DFT results

When In5P3As2 (#166) is calculated with HSE, the average DOS within approximately ±0.2 eV of the Fermi level is 0.396 states/eV per atom. We ran GGA-PBEsol on Ta5MoIr6 (#8) (intermediate pair configuration) and found that its average DOS within approximately ±0.4 eV of the Fermi level is 0.724 states/eV per atom. When the (110) facet of VW8 (#139) (t_film = 6.6 Å) is calculated with r²SCAN+rVV10, the electron work function is 5.0 eV. When Ba2ScBiO2Te3 (#8) is calculated with vdW-DF2 (remark: doubtful: it includes the strain energy of another functional's geometry), the formation energy referenced to the C2/m phases of Ba2Bi2O2Te3 and Ba2Sc2O2Te3 is 6.070 meV per atom. When CuAg3Sb4S8 (#6) is calculated with PET-MAD-S 1.6 (machine-learned potential), the polycrystalline shear wave velocity is 1.578 km/s and the θD from elastic constants is 185.1 K. We ran GGA-PBEsol on a neutral calcium-on-barium antisite in BaCaZn2Ge2 (#164) (24-atom supercell) and found that its average DOS within approximately ±0.4 eV of the Fermi level is 0.266 states/eV per atom. When PdAu2Sn4 (#12) is calculated with r²SCAN, the average DOS within approximately ±0.2 eV of the Fermi level is 0.325 states/eV per atom. When the (10-10) surface of Ca3AuIn3Ge2 (P-62m) (12.7 Å film) is calculated with r²SCAN, the specific surface energy is 0.8 J m⁻². When a bismuth substitutional on selenium (next to 1 Cu and 2 Sb) in BaCu2Sb2Se6 (#2) (on 1 of 18 sublattice sites) is calculated with optPBE-vdW (remark: doubtful: it includes the strain energy of another functional's geometry), the substitutional energy is 1.0 eV. When a neutral iridium-on-platinum antisite (site 2 of 3) in IrPt3Ge4 (#6) (relative to the pure elements, supercell of 32 atoms) is calculated with GGA-PBEsol, the E_f is 0.2 eV. We ran HSE on a rubidium substitutional on cesium in Cs2MoF6 (#164) (on 1 of 6 sublattice sites) (remark: doubtful: the cells may differ in a second way, such as a distortion that only some of them made, so their differences needn't come from the stated change) and found that its calculated largest spacing between adjacent energy levels near the Fermi level is 3.928 eV and its calculated ε(lowest unoccupied) − ε(highest occupied) is 2.354 eV. When the (10-10) facet of MgNi4Ga3 (#166) (t_film = 3.6 Å) is calculated with HSE, the electron work function is 3.8 eV.